| Crystal | Symmetry | Case | Functional | Remark | Result | lab value |
|---|---|---|---|---|---|---|
| Ca2ZnSb2 | C2/m | +1% biaxial strain in the (010) plane | r²SCAN | - | volume per atom 28 Å³/atom | - |
| Mn3Si | Pm-3n | at 6 GPa | HSE | doubtful: the cell isn't fully relaxed | DOS near EF (about ±0.2 eV) 0.443 states/eV per atom; spin polarization P close to the Fermi level -17.57 %; maximum site-projected spin moment 3.418 μB | Mn3Si (D0_3, Fm-3m) at ambient pressure: ordered moment 0.19 μB (for Mn, 4.2 K, B/D sites) |
| PbMn2F6 | P-31m | on the lattice of PbCo2F6 | WC | - | conduction-band effective mass 0.62 m0 | - |
| Zn2MoO4 | C2/c | +1.2% uniaxial strain along [010] | WC | - | hole effective mass mh* harmonically averaged over directions 0.322 m0 | - |
| Li2InBiBr6 | R-3 | - | GGA-PBEsol | doubtful | conduction-band effective mass 0.55 m0 | - |
| Ti2MnFe | Pm-3m | - | HISS | doubtful: it includes the strain energy of another functional's geometry | energy difference ΔE with respect to the Fm-3m ordered configuration -79.43 meV per atom | - |
| TiRuRhAl | F-43m | +1.2% biaxial strain in the (110) plane | LDA | - | DOS near EF (about ±0.2 eV) 0.072 states/eV per atom; E_strained − E_unstrained 5.181 meV per atom; average in-plane stress (σxx + σyy)/2 (tensile > 0) 5.071 GPa | - |
| Ca2Co2SiN | Immm | -0.5% biaxial strain in the (010) plane | r²SCAN | - | computed E_gap 0.0 eV | - |
| CuIn2Bi | R3m | +1.2% biaxial strain in the (0001) plane | r²SCAN | doubtful | E_strained − E_unstrained 1.884 meV per atom | - |
| CoPt2Ge4 | C2/m | - | optPBE-vdW | - | DOS near EF (about ±0.2 eV) 0.341 states/eV per atom | - |
| GaCoF6 | R-3 | at 2.5 GPa | GGA-PBEsol | - | magnetic moment per atom 0.5 μB/atom | - |
| Zr4Pd4In2BiSb | I-4 | +0.5% biaxial strain in the (001) plane | HSE | - | volume per atom 22 Å³/atom | - |
| Ba4RhAu | C2/m | - | GGA-PBEsol | - | lowest Γ-point phonon frequency excluding acoustic modes (imaginary reported as negative) 34.15 1/cm | - |
| AgMnTiTe4 | Imma | - | GGA-PBEsol | - | formation energy per atom -0.3 eV per atom | - |
| CuS2C2O6F6 | P-1 | -0.5% uniaxial strain along [010] | rev-vdW-DF2 | - | magnetic moment per atom 0.1 μB/atom | - |
| TiNi6Ga | P4/mmm | +3.6% shear strain between [100] and [001] | PET-MAD-S 1.6 (machine-learned potential) | - | E_strained − E_unstrained 5.637 meV per atom; shear stress τ 4.531 GPa | - |